First-principles data

formula  symmetry  case  experiment  functional  result
triclinic Sc$_{30}$Ti$_6$N$_{36}$Cl  P1  no spin  -  DFT-r2SCAN  ρ$_{calc}$ 4.40 g/cm³; cohesion energy 6.43 eV/atom; N(E$_F$) 0.137 per eV per atom
tetragonal Hf$_2$NbIn  P4/mmm  -  -  DFT-r2SCAN  ρ$_{calc}$ 11.22 g/cm³; E$_{compound}$ − E$_{competing}$ phases -5 meV/atom; cohesion energy 5.57 eV/atom; N(E$_F$) 0.83 per eV per atom
3R-TaS2  R3m  -  TaS2 (phase not stated): density = 6.86 g/cm³  optB86b-vdW  ρ$_{calc}$ 7.01 g/cm³; E$_{compound}$ − E$_{competing}$ phases -5 meV/atom; N(E$_F$) 0.79 per eV per atom
tetragonal ZrTaN$_2$  P4/mmm  -  -  DFT-r2SCAN  ρ$_{calc}$ 11.05 g/cm³; E$_{compound}$ − E$_{competing}$ phases 220 meV/atom; cohesion energy 7.24 eV/atom; N(E$_F$) 0.39 per eV per atom
monoclinic PrFeGe$_2$O$_7$  P2$_1$/c  -  -  r2SCAN+U  ρ$_{calc}$ 5.37 g/cm³; E$_{compound}$ − E$_{competing}$ phases -3 meV/atom
samarium gallium garnet (Sm$_3$Ga$_5$O$_{12}$)  -  -  density = 6.857 g/cm³ (garnet, cubic, 293 K, X-ray)  DFT-r2SCAN  ρ$_{calc}$ 6.86 g/cm³; E$_{compound}$ − E$_{competing}$ phases -39 meV/atom
triclinic Zn$_3$Ni$_{36}$RhO$_{40}$  P$\bar{1}$  -  -  DFT-HSE06  ρ$_{calc}$ 6.89 g/cm³; E$_{compound}$ − E$_{competing}$ phases 33 meV/atom
rhombohedral GaAlAsP  R3m  -  -  DFT-r2SCAN  ρ$_{calc}$ 3.89 g/cm³; E$_{compound}$ − E$_{competing}$ phases 15 meV/atom; cohesion energy 3.76 eV/atom
LaMg2Pd  Cmcm  -  -  DFT-r2SCAN  ρ$_{calc}$ 5.15 g/cm³; E$_{compound}$ − E$_{competing}$ phases -29 meV/atom; cohesion energy 3.41 eV/atom; N(E$_F$) 0.52 per eV per atom
trigonal SrZn$_2$Sb$_2$  P$\bar{3}$m1  -  -  r2SCAN+rVV10  ρ$_{calc}$ 5.73 g/cm³; E$_{compound}$ − E$_{competing}$ phases -34 meV/atom; cohesion energy 2.77 eV/atom; N(E$_F$) 0.01 per eV per atom
monoclinic CrV$_2$O$_5$  C2/c  -  -  DFT-r2SCAN  ρ$_{calc}$ 4.83 g/cm³; E$_{compound}$ − E$_{competing}$ phases 9 meV/atom; cohesion energy 5.97 eV/atom
monoclinic Sc$_3$SbSe$_2$  C2/c  -  -  DFT-r2SCAN  ρ$_{calc}$ 5.20 g/cm³; E$_{compound}$ − E$_{competing}$ phases 43 meV/atom; cohesion energy 4.84 eV/atom; N(E$_F$) 0.52 per eV per atom